When Sb2SSeTe (P21/m) is calculated with HLE16 (remark: doubtful), the mean electronic relative permittivity is 16.40 and the long-wavelength refractive index (mean over directions) is 4.050.
We ran r2SCAN meta-GGA on AlZn2AuTe4 (I-42m) (lattice parameters set to AgZn2AlTe4 values) (remark: doubtful) and found that its mean electronic relative permittivity is 9.016 and its long-wavelength refractive index (mean over directions) is 3.003.
We ran DFT (PBEsol) on AgK2SbO4 (I-4) (-1% isotropic strain within the (001) plane) (remark: doubtful) and found that its mean electronic relative permittivity is 3.941 and its long-wavelength refractive index (mean over directions) is 1.985.
We ran BLYP on MgLi2Br4 (Cmmm) and found that its mean electronic relative permittivity is 3.265 and its long-wavelength refractive index (mean over directions) is 1.807.
When Ga3Al2InN6 (P1) is calculated with DFT (PBEsol), the mean electronic relative permittivity is 5.700 and the long-wavelength refractive index (mean over directions) is 2.388.
We ran DFT (PBEsol) on KCsAsH (P3m1) (remark: doubtful) and found that its mean electronic relative permittivity is 5.010 and its long-wavelength refractive index (mean over directions) is 2.238.
We ran DFT (PBEsol) on Cd5S3Se2 (I-4m2) (remark: doubtful) and found that its mean electronic relative permittivity is 7.123 and its long-wavelength refractive index (mean over directions) is 2.669.
In the lab, Ca2SiO4 (larnite) shows a refractive index of 1.715 (at 589 nm, single tabulated value). We ran r2SCAN meta-GGA on Ca2SiO4 (Pbam) and found that its mean electronic relative permittivity is 3.472 and its long-wavelength refractive index (mean over directions) is 1.863.
We ran r2SCAN+D3(BJ) on Nb2YKCs2O8 (P3m1) and found that its mean electronic relative permittivity is 3.155, its long-wavelength refractive index (mean over directions) is 1.776 and its birefringence (extraordinary less ordinary index) is 0.009.
When Ba4SrAu2S2O6 (C2/m) is calculated with DFT (PBEsol) (remark: doubtful), the mean electronic relative permittivity is 5.157 and the long-wavelength refractive index (mean over directions) is 2.271.
We ran r2SCAN+D3(BJ) on NbHf2Ag2PO10 (C2) and found that its mean electronic relative permittivity is 3.814 and its long-wavelength refractive index (mean over directions) is 1.953.
We ran r2SCAN meta-GGA on KNaAu2Te2 (Amm2) (on the lattice of KNaAu2Se2) and found that its mean electronic relative permittivity is 6.632 and its long-wavelength refractive index (mean over directions) is 2.575.
We ran GAM on ScCuSe2 (P-421m) (on the lattice of ScCuS2) (remark: doubtful) and found that its mean electronic relative permittivity is 12.77 and its long-wavelength refractive index (mean over directions) is 3.573.
When K4SeS3 (P3m1) is calculated with DFT (PBEsol), the mean electronic relative permittivity is 3.679 and the long-wavelength refractive index (mean over directions) is 1.918.
We ran EV93 on PbCs2Se2O8 (R-3m) and found that its mean electronic relative permittivity is 3.081, its long-wavelength refractive index (mean over directions) is 1.755 and its birefringence (extraordinary less ordinary index) is -0.073.
We ran r2SCAN+D4 on LaSeCl (Pnma) and found that its mean electronic relative permittivity is 6.322 and its long-wavelength refractive index (mean over directions) is 2.514.
When strontium dioxide (Immm) is calculated with r2SCAN+D3(BJ)-ATM, the mean electronic relative permittivity is 2.975 and the long-wavelength refractive index (mean over directions) is 1.725.
When InCaCl3 (Cmcm) is calculated with DFT (PBEsol), the mean electronic relative permittivity is 3.873 and the long-wavelength refractive index (mean over directions) is 1.968.
When AlSc2F9 (P-3m1) is calculated with DFT (PBEsol), the mean electronic relative permittivity is 2.158, the long-wavelength refractive index (mean over directions) is 1.469 and the birefringence (extraordinary less ordinary index) is 0.001.
We ran DFT (PBEsol) on RbNaPdC2 (P3m1) (remark: doubtful) and found that its mean electronic relative permittivity is 6.377 and its long-wavelength refractive index (mean over directions) is 2.525.
When Mg2CdHgSe4 (Pm) (+1.5% biaxial strain in the (100) plane) is calculated with r2SCAN meta-GGA (remark: doubtful), the mean electronic relative permittivity is 5.572 and the long-wavelength refractive index (mean over directions) is 2.361.
In experiments on LaSF (P4/nmm), the refractive index is 2.06 (at 589 nm, middle principal value). We ran r2SCAN+D3(BJ) on lanthanum fluoride sulfide (P-6m2) and found that its mean electronic relative permittivity is 5.237, its long-wavelength refractive index (mean over directions) is 2.288 and its birefringence (extraordinary less ordinary index) is 0.062.
When LuAcO2Se (C2/m) is calculated with DFT (PBEsol), the mean electronic relative permittivity is 5.742 and the long-wavelength refractive index (mean over directions) is 2.396.
When Al3GaP3N (Pmm2) is calculated with r2SCAN meta-GGA (remark: doubtful), the mean electronic relative permittivity is 7.920 and the long-wavelength refractive index (mean over directions) is 2.814.